Within r²SCAN+rVV10, rhombohedral InB4N2As3 (space group R3m) (on the lattice of InB4N2P3) is found to have a density of electronic states g(E) within roughly 0.2 eV on either side of the Fermi level of 0.124 states/eV per atom.